* alpha-germanium monosulfide: HSE06@PBE computed bandgap energy 1.69 eV; vs experiment: band gap 1.8 eV (orthorhombic)
* Zr2N2O (Cc), on the lattice of Ti2N2O: HSE computed bandgap energy 3.28 eV
* Bi2RuAlO6 (P4/mmm): LAK computed bandgap energy 0.00 eV
* CuGaSTe (I212121): r²SCAN computed bandgap energy 0.53 eV
* HfNiSi2 (Pmn21): LDA (VWN) computed bandgap energy 0.00 eV
* BaPbHf2O6 (P4/mmm): HSE06@PBE computed bandgap energy 4.89 eV
* rubidium hexafluoroantimonate (R-3), cell parameters taken from RbAsF6: GW (G0W0@PBE) computed bandgap energy 9.69 eV
* Li2AgSn (F-43m), at 5 GPa: LDA computed bandgap energy 0.00 eV
* Ru4GeSi3 (R3): PBE0 (remark: doubtful: the step to a band edge, which was taken from another method's bands, may not hold here) computed bandgap energy 1.30 eV
* Mg4MnO5 (R-3m), [0001] axis strained uniaxially by -0.8%: GGA-PBE computed bandgap energy 0.90 eV
* Al3P2As (P3m1): GW (G0W0@PBE) computed bandgap energy 2.01 eV
* La4MnOS6 (P63mc): r²SCAN (remark: not the ground state) computed bandgap energy 1.97 eV
* PNbO4 (Cmcm): HSEsol computed bandgap energy 0.00 eV
* TiSi2GeO8 (P-1), at 16 GPa: GGA-PBEsol computed bandgap energy 1.77 eV
* SnSi2Ge3 (Cc): LAK computed bandgap energy 0.93 eV
* 15R-SiC (R3m), +0.5% biaxial strain in the (0001) plane: BLYP+D3(BJ) computed bandgap energy 2.25 eV; vs experiment: unstrained SiC (15R, R3m): band gap 3.0 eV (indirect)
* CrVF6Cl2 (Fm-3m): LAK computed bandgap energy 0.00 eV
* In4AsN3 (P-43m), [111] axis strained uniaxially by +2.25%: r²SCANh (remark: doubtful: the k-mesh, or the interpolation on it, may be too coarse) computed bandgap energy 0.24 eV
* GaVC2 (Cm), +4.5% equibiaxial strain in (001): rev-vdW-DF2 computed bandgap energy 0.22 eV
* ScGdO3 (P3m1): LDA (VWN) computed bandgap energy 3.07 eV
* InAlO3 (R3c), cell parameters taken from GaAlO3: GGA-PBEsol computed bandgap energy 2.87 eV
* Ga3PAsSb (Imm2), [001] axis strained uniaxially by +1.2%: HSE06@PBE computed bandgap energy 0.95 eV
* Y3AlO6 (R3): GGA-PBE computed bandgap energy 4.71 eV
* BaSrHf2O6 (P4/mmm): HSE06@PBE computed bandgap energy 5.37 eV
* cubic diamond (carbon): LDA computed bandgap energy 4.13 eV; vs experiment: band gap 5.4 eV (diamond, 298 K)
* TiCoGe2Si2 (R3m): r²SCAN computed bandgap energy 0.00 eV
* Mo3WSe8 (Imm2): LDA computed bandgap energy 0.88 eV
* ordered Sn0.75Si0.25O2 (Cmmm), at 20 GPa: HSE computed bandgap energy 3.84 eV
* Hf3Zr2C4N (R3m): vdW-DF computed bandgap energy 0.00 eV
* MgVAsO6 (Cm), at 4.5 GPa: HSE computed bandgap energy 3.59 eV
* ordered Si0.5Ge0.5 (C2/m), (100) in-plane biaxial strain of +1.5%, no out-of-plane cell relaxation: PBE0@PBE computed bandgap energy 1.54 eV; vs experiment: Si0.5Ge0.5 (alloy, amorphous): optical gap 1.45 eV (film, hydrogenated a-Si,Ge:H, about 50 at.% Ge, glow discharge, Tauc plot)
* TaCu5 (R-3c): GGA-PBE computed bandgap energy 0.00 eV